Relaxed structures from a DFT study of P on C's site at the threading edge (a-type) dislocation in SiC (P63mc)

They can include metastable forms and reference structures, such as a clean host or a free molecule. Learned potentials proposed many of the starting structures, and made any amorphous part.

The defect in the perfect supercell (C239PSi240, net moment 1 μB), relaxed in r2SCAN:
480
Lattice="15.3883 -15.992 0 15.3883 15.992 0 0 0 10.0766" pbc="T T T"
Si 10.768 -7.991 -0.001
Si 13.849 -7.991 -0.001
Si 16.928 -7.991 -0.001
Si 6.158 -5.333 -0.001
Si 24.619 -5.333 -0.001
Si 7.697 -2.667 -0.001
Si 23.079 -2.667 -0.001
Si 4.62 2.668 0.002
Si 23.078 2.666 -0.001
Si 26.157 2.668 0.002
Si 24.618 5.334 -0.001
Si 13.849 7.989 -0.001
Si 16.928 7.989 -0.001
Si 20.006 7.99 -0.001
Si 15.389 10.656 0.002
C 13.818 -13.276 1.883
C 16.959 -13.277 1.883
C 12.297 -10.638 1.886
C 15.389 -10.644 1.885
C 18.48 -10.638 1.885
C 7.694 -7.997 1.887
C 10.767 -7.987 1.887
C 13.847 -7.987 1.887
C 16.93 -7.987 1.887
C 20.01 -7.987 1.886
C 6.16 -5.337 1.887
C 9.234 -5.329 1.887
C 12.311 -5.327 1.887
C 15.389 -5.326 1.887
C 18.466 -5.327 1.887
C 21.544 -5.329 1.887
C 24.617 -5.337 1.887
C 4.63 -2.674 1.885
C 7.702 -2.665 1.887
C 10.775 -2.664 1.887
C 13.851 -2.663 1.887
C 16.927 -2.663 1.887
C 20.002 -2.664 1.887
C 23.076 -2.665 1.887
C 26.148 -2.674 1.885
P 0 0.001 1.875
C 3.136 0.002 1.883
C 6.181 0.001 1.885
C 9.243 0 1.886
C 12.314 0 1.887
C 15.389 0 1.887
C 18.463 0 1.887
C 21.534 0 1.887
C 24.596 0.002 1.886
C 27.641 0.003 1.883
C 4.626 2.671 1.889
C 7.699 2.666 1.886
C 10.775 2.665 1.887
C 13.851 2.664 1.887
C 16.927 2.664 1.887
C 20.003 2.665 1.887
C 23.078 2.666 1.887
C 26.152 2.671 1.89
C 6.159 5.333 1.887
C 9.234 5.328 1.887
C 12.311 5.327 1.887
C 15.389 5.327 1.887
C 18.466 5.326 1.887
C 21.544 5.328 1.887
C 24.618 5.334 1.887
C 7.695 7.995 1.887
C 10.768 7.986 1.886
C 13.849 7.988 1.887
C 16.929 7.988 1.887
C 20.009 7.986 1.887
C 12.3 10.636 1.886
C 15.389 10.649 1.89
C 18.478 10.636 1.886
C 13.824 13.274 1.883
C 16.954 13.274 1.883
Si 13.833 -11.506 2.516
Si 16.944 -11.506 2.517
Si 9.232 -8.881 2.516
Si 12.304 -8.866 2.518
Si 15.389 -8.867 2.514
Si 18.473 -8.867 2.517
Si 21.545 -8.881 2.516
Si 7.697 -6.222 2.518
Si 10.772 -6.214 2.518
Si 13.849 -6.212 2.518
Si 16.928 -6.213 2.518
Si 20.005 -6.214 2.518
Si 23.08 -6.222 2.518
Si 6.168 -3.561 2.514
Si 9.238 -3.553 2.518
Si 12.313 -3.551 2.517
Si 15.388 -3.55 2.518
Si 18.465 -3.551 2.517
Si 21.539 -3.553 2.518
Si 24.609 -3.561 2.514
Si 4.662 -0.896 2.517
Si 7.712 -0.89 2.518
Si 10.778 -0.889 2.518
Si 13.851 -0.888 2.518
Si 16.926 -0.888 2.518
Si 19.999 -0.889 2.518
Si 23.065 -0.89 2.519
Si 26.115 -0.896 2.517
Si 3.093 1.786 2.517
Si 6.165 1.78 2.518
Si 9.238 1.777 2.516
Si 12.313 1.777 2.518
Si 15.389 1.776 2.517
Si 18.464 1.777 2.518
Si 21.539 1.777 2.516
Si 24.612 1.781 2.518
Si 27.685 1.787 2.518
Si 4.624 4.449 2.518
Si 7.696 4.441 2.518
Si 10.773 4.439 2.518
Si 13.85 4.439 2.518
Si 16.927 4.439 2.518
Si 20.004 4.44 2.518
Si 23.081 4.441 2.518
Si 26.153 4.449 2.519
Si 9.231 7.103 2.517
Si 12.309 7.102 2.516
Si 15.389 7.103 2.517
Si 18.468 7.102 2.516
Si 21.546 7.103 2.518
Si 10.762 9.757 2.518
Si 13.848 9.759 2.519
Si 16.929 9.76 2.519
Si 20.016 9.756 2.518
Si 12.283 12.401 2.515
Si 15.389 12.42 2.517
Si 18.494 12.401 2.515
Si 15.388 -13.958 2.596
Si 1.76 -1.018 2.596
Si 29.017 -1.018 2.598
C 15.388 -14.18 4.448
C 13.844 -11.535 4.411
C 16.932 -11.535 4.411
C 9.233 -8.884 4.412
C 12.308 -8.876 4.412
C 15.388 -8.876 4.41
C 18.468 -8.876 4.412
C 21.543 -8.884 4.412
C 7.697 -6.221 4.413
C 10.772 -6.216 4.413
C 13.849 -6.214 4.413
C 16.927 -6.215 4.413
C 20.004 -6.216 4.413
C 23.079 -6.221 4.413
C 6.162 -3.558 4.41
C 9.236 -3.554 4.412
C 12.312 -3.552 4.412
C 15.388 -3.552 4.412
C 18.465 -3.552 4.412
C 21.54 -3.554 4.412
C 24.614 -3.558 4.411
C 1.569 -0.908 4.448
C 4.631 -0.892 4.41
C 7.702 -0.89 4.412
C 10.775 -0.889 4.413
C 13.85 -0.888 4.413
C 16.926 -0.888 4.413
C 20.001 -0.889 4.413
C 23.075 -0.89 4.413
C 26.145 -0.892 4.411
C 29.207 -0.908 4.449
C 3.078 1.777 4.414
C 6.158 1.776 4.413
C 9.235 1.776 4.412
C 12.311 1.776 4.412
C 15.388 1.776 4.412
C 18.465 1.776 4.412
C 21.541 1.776 4.412
C 24.618 1.776 4.413
C 27.697 1.777 4.414
C 4.617 4.445 4.413
C 7.694 4.441 4.412
C 10.772 4.44 4.412
C 13.849 4.44 4.413
C 16.927 4.44 4.413
C 20.005 4.44 4.413
C 23.082 4.441 4.413
C 26.159 4.445 4.414
C 9.231 7.104 4.412
C 12.309 7.104 4.412
C 15.388 7.104 4.412
C 18.467 7.104 4.412
C 21.546 7.104 4.412
C 10.766 9.765 4.413
C 13.847 9.767 4.413
C 16.929 9.767 4.413
C 20.01 9.765 4.413
C 12.3 12.425 4.41
C 15.388 12.434 4.414
C 18.476 12.424 4.41
Si 13.833 -13.303 5.047
Si 16.942 -13.303 5.047
Si 12.304 -10.65 5.038
Si 15.388 -10.649 5.035
Si 18.473 -10.65 5.037
Si 7.695 -7.997 5.036
Si 10.77 -7.991 5.037
Si 13.848 -7.989 5.036
Si 16.928 -7.989 5.036
Si 20.007 -7.991 5.037
Si 6.159 -5.335 5.036
Si 9.234 -5.33 5.037
Si 12.311 -5.328 5.037
Si 15.388 -5.327 5.037
Si 18.466 -5.328 5.037
Si 21.542 -5.33 5.037
Si 24.617 -5.335 5.036
Si 4.626 -2.672 5.035
Si 7.699 -2.667 5.036
Si 10.774 -2.665 5.036
Si 13.85 -2.664 5.037
Si 16.926 -2.664 5.037
Si 20.002 -2.665 5.037
Si 23.077 -2.667 5.036
Si 26.15 -2.672 5.035
Si 0 -0.001 5.017
Si 3.105 0.001 5.047
Si 6.168 0 5.037
Si 9.239 0 5.037
Si 12.313 0 5.037
Si 15.388 0 5.037
Si 18.464 0 5.037
Si 21.538 0 5.037
Si 24.608 0 5.038
Si 27.671 0.002 5.048
Si 4.623 2.669 5.036
Si 7.698 2.666 5.036
Si 10.774 2.664 5.036
Si 13.85 2.664 5.036
Si 16.927 2.664 5.037
Si 20.003 2.664 5.036
Si 23.078 2.666 5.037
Si 26.153 2.669 5.036
Si 6.158 5.332 5.036
Si 9.233 5.328 5.036
Si 12.311 5.327 5.036
Si 15.388 5.327 5.036
Si 18.466 5.327 5.036
Si 21.543 5.329 5.037
Si 24.618 5.333 5.037
Si 7.693 7.995 5.036
Si 10.769 7.989 5.037
Si 13.849 7.989 5.037
Si 16.928 7.989 5.037
Si 20.007 7.99 5.037
Si 12.304 10.648 5.037
Si 18.472 10.648 5.037
Si 15.388 10.651 5.036
Si 13.837 13.299 5.047
Si 16.939 13.299 5.047
C 13.842 -13.311 6.923
C 16.935 -13.311 6.923
C 12.307 -10.654 6.926
C 15.389 -10.655 6.924
C 18.47 -10.655 6.925
C 7.694 -7.996 6.925
C 10.77 -7.992 6.925
C 13.849 -7.992 6.925
C 16.928 -7.992 6.925
C 20.006 -7.992 6.925
C 6.157 -5.333 6.925
C 9.234 -5.33 6.925
C 12.311 -5.329 6.925
C 15.389 -5.328 6.925
C 18.466 -5.329 6.925
C 21.544 -5.33 6.925
C 24.62 -5.333 6.925
C 4.621 -2.669 6.924
C 7.697 -2.666 6.925
C 10.773 -2.665 6.925
C 13.85 -2.665 6.925
C 16.927 -2.665 6.925
C 20.004 -2.665 6.925
C 23.08 -2.666 6.925
C 26.156 -2.668 6.925
C 0.001 0 6.912
C 3.095 -0.002 6.923
C 6.163 0 6.925
C 9.237 0 6.925
C 12.312 0 6.925
C 15.389 0 6.925
C 18.465 0 6.925
C 21.54 0 6.925
C 24.615 0 6.926
C 27.682 -0.001 6.923
C 4.621 2.668 6.925
C 7.697 2.665 6.925
C 10.773 2.664 6.925
C 13.85 2.664 6.925
C 16.927 2.664 6.925
C 20.004 2.664 6.925
C 23.08 2.665 6.925
C 26.156 2.668 6.926
C 6.158 5.332 6.925
C 9.234 5.329 6.925
C 12.311 5.328 6.925
C 15.389 5.328 6.925
C 18.466 5.328 6.925
C 21.544 5.329 6.925
C 24.62 5.332 6.925
C 7.694 7.995 6.925
C 10.771 7.992 6.925
C 13.849 7.991 6.925
C 16.928 7.991 6.925
C 20.006 7.992 6.925
C 12.308 10.654 6.925
C 15.389 10.655 6.926
C 18.47 10.653 6.925
C 13.84 13.311 6.923
C 16.937 13.311 6.923
Si 1.563 0.903 7.518
Si 29.214 0.903 7.518
Si 15.389 14.187 7.518
Si 12.3 -12.427 7.559
Si 15.388 -12.428 7.555
Si 18.477 -12.427 7.559
Si 10.767 -9.767 7.557
Si 13.847 -9.767 7.556
Si 16.93 -9.767 7.556
Si 20.01 -9.767 7.556
Si 9.232 -7.105 7.557
Si 12.309 -7.104 7.557
Si 15.388 -7.104 7.557
Si 18.467 -7.104 7.557
Si 21.545 -7.106 7.557
Si 4.62 -4.448 7.556
Si 7.696 -4.443 7.557
Si 10.772 -4.441 7.557
Si 13.85 -4.441 7.557
Si 16.927 -4.441 7.557
Si 20.005 -4.441 7.557
Si 23.081 -4.443 7.557
Si 26.158 -4.448 7.557
Si 3.085 -1.782 7.555
Si 6.161 -1.778 7.556
Si 9.236 -1.777 7.557
Si 12.312 -1.777 7.557
Si 15.388 -1.776 7.557
Si 18.465 -1.776 7.557
Si 21.541 -1.777 7.557
Si 24.616 -1.777 7.557
Si 27.692 -1.782 7.556
Si 4.631 0.892 7.559
Si 7.701 0.889 7.556
Si 10.775 0.888 7.556
Si 13.851 0.887 7.557
Si 16.926 0.887 7.557
Si 20.002 0.888 7.557
Si 23.076 0.889 7.557
Si 26.146 0.893 7.559
Si 6.161 3.557 7.558
Si 9.236 3.553 7.557
Si 12.312 3.552 7.557
Si 15.389 3.551 7.557
Si 18.465 3.552 7.557
Si 21.541 3.553 7.557
Si 24.616 3.557 7.558
Si 7.697 6.219 7.556
Si 10.772 6.215 7.556
Si 13.85 6.214 7.557
Si 16.927 6.214 7.557
Si 20.005 6.215 7.557
Si 23.08 6.219 7.557
Si 9.233 8.882 7.557
Si 12.309 8.876 7.557
Si 15.389 8.876 7.558
Si 18.468 8.876 7.557
Si 21.544 8.882 7.557
Si 13.846 11.534 7.559
Si 16.931 11.534 7.559
C 20.01 -9.768 9.45
C 1.567 0.905 9.405
C 7.7 0.89 9.45
C 29.209 0.906 9.405
C 15.388 14.182 9.405
C 12.304 -12.429 9.452
C 15.388 -12.432 9.451
C 18.473 -12.429 9.451
C 10.767 -9.767 9.45
C 13.847 -9.768 9.45
C 16.93 -9.768 9.45
C 9.231 -7.105 9.451
C 12.309 -7.104 9.451
C 15.388 -7.104 9.451
C 18.468 -7.105 9.451
C 21.546 -7.105 9.451
C 4.618 -4.446 9.45
C 7.695 -4.442 9.451
C 10.771 -4.441 9.451
C 13.85 -4.441 9.451
C 16.927 -4.441 9.451
C 20.005 -4.441 9.451
C 23.082 -4.442 9.451
C 26.159 -4.446 9.45
C 3.081 -1.779 9.451
C 6.159 -1.776 9.45
C 9.235 -1.776 9.451
C 12.312 -1.776 9.451
C 15.388 -1.776 9.451
C 18.465 -1.776 9.451
C 21.542 -1.776 9.451
C 24.618 -1.776 9.451
C 27.696 -1.779 9.451
C 4.627 0.89 9.451
C 10.775 0.888 9.45
C 13.85 0.888 9.451
C 16.926 0.888 9.451
C 20.002 0.888 9.45
C 23.076 0.89 9.45
C 26.15 0.891 9.451
C 6.159 3.555 9.452
C 9.235 3.553 9.451
C 12.312 3.552 9.451
C 15.388 3.552 9.451
C 18.465 3.552 9.451
C 21.541 3.553 9.451
C 24.618 3.556 9.452
C 7.697 6.219 9.45
C 10.772 6.215 9.45
C 13.85 6.215 9.451
C 16.927 6.215 9.451
C 20.005 6.215 9.451
C 23.08 6.219 9.451
C 9.234 8.883 9.451
C 12.31 8.877 9.45
C 15.389 8.879 9.452
C 18.467 8.877 9.45
C 21.543 8.883 9.451
C 13.846 11.539 9.451
C 16.931 11.539 9.452
Si 0 0.001 9.801
Si 13.842 -13.312 10.067
Si 16.935 -13.313 10.067
Si 12.305 -10.649 10.074
Si 15.388 -10.648 10.074
Si 18.472 -10.649 10.074
Si 7.694 -7.997 10.075
Si 20.008 -7.992 10.075
Si 9.234 -5.329 10.075
Si 12.31 -5.327 10.075
Si 15.388 -5.327 10.075
Si 18.466 -5.327 10.075
Si 21.543 -5.329 10.075
Si 4.626 -2.672 10.074
Si 10.774 -2.665 10.075
Si 13.85 -2.665 10.075
Si 16.927 -2.665 10.075
Si 20.003 -2.665 10.075
Si 26.151 -2.672 10.075
Si 3.093 0 10.066
Si 6.167 0 10.074
Si 9.239 0.001 10.075
Si 12.313 0 10.075
Si 15.388 0 10.075
Si 18.464 0 10.075
Si 21.538 0.001 10.075
Si 24.61 0.001 10.074
Si 27.683 0.001 10.067
Si 7.699 2.665 10.075
Si 10.774 2.664 10.075
Si 13.85 2.663 10.075
Si 16.927 2.663 10.075
Si 20.003 2.664 10.075
Si 6.159 5.334 10.075
Si 9.234 5.329 10.075
Si 12.311 5.328 10.075
Si 15.389 5.327 10.075
Si 18.466 5.328 10.075
Si 21.543 5.329 10.075
Si 7.694 7.995 10.075
Si 10.771 7.99 10.075
Si 18.472 10.65 10.074
Si 12.306 10.65 10.074
Si 13.842 13.312 10.067
Si 16.935 13.312 10.067

The defect in the perfect supercell (C239PSi240, net moment 1 μB), relaxed in r2SCAN:
480
Lattice="15.3883 -15.992 0 15.3883 15.992 0 0 0 10.0766" pbc="T T T"
Si 13.837 -13.318 0.001
Si 12.305 -10.655 0
Si 15.372 -10.617 0.001
Si 18.482 -10.617 0.001
Si 13.843 -7.978 -0.001
Si 16.927 -7.979 -0.001
Si 20.011 -7.979 -0.001
Si 6.166 -5.346 -0.001
Si 9.237 -5.333 -0.001
Si 15.388 -5.324 -0.001
Si 18.467 -5.324 -0.001
Si 24.618 -5.334 -0.001
Si 4.646 -2.702 0.001
Si 23.078 -2.664 -0.001
Si 26.148 -2.672 -0.001
Si 6.202 -0.008 0.001
Si 24.604 -0.001 -0.001
Si 27.653 -0.008 0.001
Si 4.63 2.674 0
Si 7.703 2.668 -0.001
Si 26.152 2.669 0
Si 6.162 5.336 -0.001
Si 24.62 5.33 -0.001
Si 12.3 10.646 -0.001
Si 15.387 10.65 0
Si 18.468 10.65 0
Si 13.82 13.29 0.001
Si 16.928 13.31 0.001
Si 16.927 -13.064 0.089
Si 3.304 -0.132 0.088
Si 30.553 -0.13 0.088
C 13.846 -13.324 1.885
C 16.927 -13.293 1.929
C 12.309 -10.658 1.887
C 15.382 -10.644 1.889
C 18.473 -10.644 1.888
C 7.697 -8 1.887
C 10.773 -7.995 1.887
C 13.847 -7.986 1.887
C 16.927 -7.987 1.888
C 20.008 -7.986 1.887
C 6.162 -5.339 1.887
C 9.237 -5.332 1.887
C 12.311 -5.326 1.887
C 15.389 -5.324 1.887
C 18.466 -5.325 1.887
C 21.544 -5.327 1.887
C 24.618 -5.333 1.887
C 4.628 -2.681 1.888
C 7.702 -2.669 1.888
C 10.776 -2.665 1.887
C 13.851 -2.662 1.887
C 16.927 -2.662 1.887
C 20.003 -2.663 1.887
C 23.079 -2.665 1.887
C 26.154 -2.669 1.888
C 3.107 -0.018 1.929
C 6.174 -0.003 1.888
C 9.243 -0.001 1.886
C 12.315 0.001 1.887
C 15.39 0.002 1.887
C 18.465 0.002 1.887
C 21.54 0.001 1.887
C 24.612 -0.001 1.887
C 27.682 -0.002 1.889
C 30.748 -0.018 1.929
C 4.62 2.667 1.884
C 7.698 2.665 1.887
C 10.774 2.665 1.887
C 13.851 2.666 1.887
C 16.928 2.666 1.887
C 20.004 2.666 1.887
C 23.081 2.665 1.887
C 26.157 2.665 1.887
C 6.157 5.333 1.887
C 9.233 5.33 1.887
C 12.311 5.33 1.887
C 15.389 5.33 1.887
C 18.466 5.33 1.887
C 21.544 5.329 1.887
C 24.622 5.33 1.887
C 7.693 7.997 1.887
C 10.77 7.992 1.887
C 13.849 7.993 1.887
C 16.928 7.993 1.887
C 20.007 7.993 1.887
C 12.305 10.653 1.887
C 15.387 10.656 1.887
C 18.468 10.656 1.887
C 13.839 13.311 1.888
C 16.928 13.32 1.885
Si 15.382 -14.212 2.517
Si 13.847 -11.54 2.518
Si 16.927 -11.506 2.529
Si 9.235 -8.886 2.518
Si 12.312 -8.881 2.518
Si 15.384 -8.87 2.521
Si 18.471 -8.87 2.52
Si 21.542 -8.882 2.518
Si 7.7 -6.224 2.517
Si 10.775 -6.218 2.518
Si 13.849 -6.211 2.517
Si 16.927 -6.21 2.518
Si 20.005 -6.211 2.517
Si 23.08 -6.218 2.518
Si 6.166 -3.567 2.52
Si 9.241 -3.557 2.518
Si 12.313 -3.552 2.518
Si 21.541 -3.552 2.518
Si 24.614 -3.557 2.519
Si 15.389 -3.55 2.518
Si 18.465 -3.55 2.518
Si 1.539 -0.898 2.517
Si 4.654 -0.911 2.529
Si 7.71 -0.891 2.52
Si 10.779 -0.889 2.517
Si 13.852 -0.886 2.518
Si 16.927 -0.886 2.518
Si 20.002 -0.886 2.518
Si 23.076 -0.889 2.517
Si 26.145 -0.891 2.52
Si 29.202 -0.91 2.53
Si 3.085 1.78 2.518
Si 6.165 1.774 2.518
Si 9.236 1.775 2.518
Si 12.313 1.777 2.518
Si 15.389 1.778 2.518
Si 18.466 1.778 2.518
Si 21.542 1.777 2.518
Si 24.619 1.775 2.518
Si 27.69 1.775 2.519
Si 7.696 4.443 2.515
Si 10.773 4.442 2.517
Si 13.85 4.442 2.517
Si 16.928 4.443 2.518
Si 20.005 4.442 2.517
Si 23.082 4.442 2.518
Si 26.159 4.443 2.515
Si 4.619 4.451 2.517
Si 9.232 7.106 2.518
Si 12.309 7.105 2.518
Si 15.388 7.105 2.518
Si 18.467 7.105 2.518
Si 21.546 7.105 2.518
Si 10.767 9.768 2.517
Si 13.847 9.77 2.517
Si 16.928 9.769 2.515
Si 20.009 9.77 2.518
Si 12.301 12.425 2.52
Si 15.383 12.429 2.519
Si 18.473 12.429 2.518
C 15.384 -14.214 4.405
C 13.85 -11.548 4.413
C 16.927 -11.523 4.41
C 9.235 -8.886 4.413
C 12.312 -8.883 4.413
C 15.387 -8.874 4.413
C 18.467 -8.874 4.413
C 21.542 -8.883 4.412
C 7.699 -6.223 4.412
C 10.775 -6.22 4.412
C 13.85 -6.214 4.412
C 16.927 -6.213 4.412
C 20.004 -6.214 4.412
C 23.079 -6.22 4.412
C 6.164 -3.562 4.413
C 9.239 -3.557 4.412
C 12.313 -3.552 4.413
C 15.389 -3.55 4.413
C 18.465 -3.55 4.413
C 21.541 -3.552 4.413
C 24.616 -3.557 4.413
C 1.538 -0.895 4.404
C 4.641 -0.904 4.41
C 7.704 -0.893 4.413
C 10.777 -0.889 4.412
C 13.852 -0.887 4.412
C 16.927 -0.886 4.412
C 20.003 -0.887 4.412
C 23.077 -0.889 4.412
C 26.15 -0.893 4.413
C 29.213 -0.904 4.41
C 3.082 1.778 4.405
C 6.157 1.774 4.413
C 9.235 1.776 4.412
C 12.312 1.777 4.412
C 15.389 1.778 4.412
C 18.466 1.778 4.412
C 21.543 1.777 4.413
C 24.619 1.776 4.413
C 27.697 1.774 4.413
C 4.615 4.444 4.413
C 7.693 4.441 4.411
C 10.771 4.442 4.412
C 13.849 4.442 4.412
C 16.927 4.442 4.412
C 20.005 4.442 4.412
C 23.083 4.442 4.412
C 26.161 4.441 4.412
C 9.231 7.106 4.412
C 12.309 7.106 4.412
C 15.388 7.107 4.412
C 18.467 7.107 4.412
C 21.545 7.106 4.412
C 10.767 9.769 4.412
C 13.847 9.77 4.412
C 16.927 9.771 4.412
C 20.007 9.77 4.412
C 12.302 12.43 4.413
C 15.386 12.436 4.413
C 18.469 12.435 4.413
Si 13.845 -13.325 5.033
Si 16.927 -13.303 4.995
Si 12.309 -10.659 5.036
Si 15.384 -10.647 5.037
Si 18.47 -10.647 5.037
Si 7.697 -7.999 5.036
Si 10.773 -7.996 5.036
Si 13.848 -7.989 5.036
Si 16.927 -7.987 5.036
Si 20.006 -7.989 5.036
Si 6.161 -5.338 5.036
Si 9.237 -5.333 5.036
Si 12.312 -5.328 5.036
Si 15.388 -5.326 5.036
Si 18.466 -5.326 5.036
Si 21.543 -5.328 5.036
Si 24.618 -5.333 5.036
Si 4.627 -2.678 5.037
Si 7.702 -2.67 5.036
Si 10.776 -2.665 5.036
Si 13.851 -2.663 5.037
Si 16.927 -2.662 5.037
Si 20.003 -2.663 5.037
Si 23.078 -2.665 5.037
Si 26.152 -2.67 5.037
Si 3.099 -0.014 4.995
Si 6.17 -0.004 5.037
Si 9.241 -0.001 5.036
Si 12.314 0.001 5.036
Si 15.389 0.002 5.036
Si 18.465 0.002 5.037
Si 21.54 0.001 5.036
Si 24.614 -0.001 5.036
Si 27.684 -0.004 5.037
Si 30.755 -0.014 4.995
Si 4.621 2.667 5.033
Si 7.697 2.665 5.035
Si 10.774 2.665 5.036
Si 13.85 2.666 5.036
Si 16.927 2.666 5.036
Si 20.004 2.666 5.036
Si 23.081 2.665 5.036
Si 26.157 2.665 5.036
Si 6.156 5.333 5.035
Si 9.233 5.33 5.036
Si 12.31 5.33 5.036
Si 15.388 5.33 5.036
Si 18.466 5.33 5.036
Si 21.544 5.33 5.036
Si 24.622 5.33 5.036
Si 7.693 7.996 5.036
Si 10.77 7.993 5.036
Si 13.848 7.993 5.036
Si 16.927 7.994 5.036
Si 20.006 7.993 5.036
Si 12.306 10.654 5.036
Si 15.387 10.656 5.036
Si 18.468 10.656 5.036
Si 13.839 13.314 5.037
Si 16.927 13.32 5.033
C 13.849 -13.326 6.927
C 16.927 -13.295 6.877
C 12.31 -10.66 6.925
C 15.386 -10.651 6.925
C 18.468 -10.651 6.924
C 7.697 -7.999 6.925
C 10.773 -7.996 6.925
C 13.849 -7.989 6.924
C 16.927 -7.988 6.924
C 20.006 -7.989 6.924
C 6.16 -5.336 6.924
C 9.236 -5.332 6.925
C 12.312 -5.328 6.925
C 15.389 -5.326 6.925
C 18.466 -5.326 6.925
C 21.543 -5.328 6.925
C 24.618 -5.332 6.925
C 4.625 -2.674 6.924
C 7.701 -2.669 6.924
C 10.775 -2.665 6.925
C 13.851 -2.663 6.925
C 16.927 -2.662 6.925
C 20.004 -2.663 6.925
C 23.079 -2.665 6.925
C 26.154 -2.669 6.924
C 3.105 -0.017 6.877
C 6.166 -0.004 6.924
C 9.239 -0.001 6.924
C 12.314 0.001 6.925
C 15.39 0.002 6.925
C 18.465 0.002 6.925
C 21.541 0.001 6.925
C 24.615 -0.001 6.925
C 27.689 -0.004 6.925
C 30.75 -0.017 6.878
C 4.618 2.666 6.927
C 7.696 2.665 6.925
C 10.774 2.665 6.925
C 13.851 2.666 6.925
C 16.927 2.666 6.925
C 20.004 2.666 6.925
C 23.081 2.665 6.925
C 26.159 2.665 6.925
C 6.156 5.332 6.925
C 9.233 5.33 6.924
C 12.311 5.33 6.925
C 15.389 5.33 6.925
C 18.466 5.33 6.925
C 21.544 5.33 6.925
C 24.622 5.33 6.925
C 7.693 7.996 6.925
C 10.77 7.993 6.925
C 13.849 7.994 6.925
C 16.928 7.994 6.925
C 20.006 7.994 6.925
C 12.306 10.656 6.925
C 15.387 10.658 6.925
C 18.468 10.658 6.925
C 13.842 13.318 6.925
C 16.928 13.324 6.927
Si 1.539 0.888 7.306
Si 15.383 -12.424 7.546
Si 18.472 -12.425 7.546
Si 3.087 -1.79 7.546
Si 4.631 0.886 7.546
Si 29.223 0.886 7.546
Si 15.38 14.202 7.546
Si 12.306 -12.435 7.557
Si 10.77 -9.771 7.557
Si 13.845 -9.762 7.556
Si 16.927 -9.761 7.556
Si 20.01 -9.763 7.556
Si 9.235 -7.109 7.557
Si 12.309 -7.103 7.557
Si 15.388 -7.101 7.557
Si 18.467 -7.101 7.556
Si 21.545 -7.103 7.556
Si 4.623 -4.453 7.556
Si 7.699 -4.446 7.557
Si 10.774 -4.441 7.557
Si 13.85 -4.439 7.557
Si 16.927 -4.438 7.557
Si 20.005 -4.439 7.557
Si 23.081 -4.441 7.557
Si 26.156 -4.446 7.557
Si 6.165 -1.783 7.555
Si 9.239 -1.778 7.556
Si 12.314 -1.776 7.556
Si 15.389 -1.775 7.556
Si 18.465 -1.775 7.557
Si 21.541 -1.776 7.557
Si 24.616 -1.778 7.557
Si 27.69 -1.783 7.556
Si 7.706 0.888 7.556
Si 10.778 0.889 7.556
Si 13.852 0.889 7.556
Si 16.927 0.89 7.556
Si 20.003 0.89 7.557
Si 23.077 0.889 7.557
Si 26.149 0.888 7.556
Si 6.161 3.557 7.557
Si 9.236 3.554 7.556
Si 12.312 3.554 7.556
Si 15.389 3.554 7.556
Si 18.466 3.554 7.556
Si 21.543 3.554 7.557
Si 24.619 3.554 7.556
Si 7.696 6.221 7.556
Si 10.772 6.217 7.556
Si 13.85 6.217 7.556
Si 16.927 6.217 7.556
Si 20.005 6.217 7.556
Si 23.083 6.217 7.557
Si 9.232 8.883 7.556
Si 12.308 8.879 7.556
Si 15.388 8.879 7.556
Si 18.467 8.879 7.556
Si 21.547 8.879 7.556
Si 13.844 11.539 7.556
Si 16.928 11.542 7.557
C 15.358 -12.388 9.446
C 18.496 -12.388 9.446
C 20.019 -9.75 9.45
C 3.106 -1.829 9.446
C 6.17 -1.786 9.45
C 4.675 0.89 9.446
C 7.72 0.89 9.45
C 29.18 0.89 9.447
C 9.238 3.554 9.45
C 15.361 14.164 9.446
C 12.305 -12.434 9.451
C 10.769 -9.77 9.451
C 16.927 -9.755 9.45
C 13.836 -9.75 9.45
C 9.234 -7.109 9.451
C 12.306 -7.099 9.45
C 15.387 -7.099 9.451
C 18.468 -7.099 9.451
C 21.549 -7.099 9.45
C 4.629 -4.466 9.45
C 7.699 -4.447 9.451
C 10.773 -4.44 9.451
C 13.85 -4.438 9.451
C 16.927 -4.437 9.451
C 20.005 -4.438 9.451
C 23.082 -4.44 9.451
C 26.156 -4.447 9.451
C 9.24 -1.777 9.451
C 12.314 -1.775 9.451
C 15.389 -1.774 9.451
C 18.465 -1.774 9.451
C 21.541 -1.775 9.451
C 24.615 -1.777 9.451
C 27.685 -1.785 9.45
P 1.541 0.89 9.464
C 10.782 0.89 9.45
C 13.853 0.89 9.451
C 16.927 0.89 9.451
C 20.002 0.89 9.451
C 23.073 0.89 9.45
C 26.135 0.89 9.45
C 6.162 3.558 9.45
C 12.313 3.554 9.45
C 15.389 3.553 9.45
C 18.465 3.553 9.451
C 21.542 3.554 9.451
C 24.617 3.555 9.45
C 7.697 6.222 9.45
C 10.772 6.216 9.451
C 13.85 6.217 9.451
C 16.927 6.217 9.451
C 20.005 6.216 9.451
C 23.083 6.216 9.451
C 9.233 8.883 9.451
C 12.307 8.875 9.45
C 15.388 8.878 9.45
C 18.467 8.878 9.45
C 21.548 8.875 9.45
C 13.838 11.526 9.45
C 16.928 11.541 9.451
Si 7.697 -8 10.075
Si 10.772 -7.993 10.075
Si 12.311 -5.325 10.075
Si 21.544 -5.325 10.075
Si 7.708 -2.673 10.075
Si 10.777 -2.664 10.075
Si 13.852 -2.662 10.075
Si 16.927 -2.661 10.075
Si 20.003 -2.662 10.075
Si 9.251 -0.001 10.075
Si 12.317 0.001 10.075
Si 15.39 0.002 10.075
Si 18.464 0.002 10.075
Si 21.538 0.001 10.075
Si 10.776 2.666 10.075
Si 13.851 2.666 10.075
Si 16.927 2.666 10.075
Si 20.003 2.666 10.075
Si 23.079 2.666 10.075
Si 9.234 5.33 10.075
Si 12.312 5.329 10.075
Si 15.389 5.329 10.075
Si 18.466 5.329 10.075
Si 21.543 5.329 10.075
Si 7.695 7.999 10.075
Si 10.769 7.991 10.075
Si 13.848 7.991 10.075
Si 16.928 7.992 10.075
Si 20.007 7.991 10.075
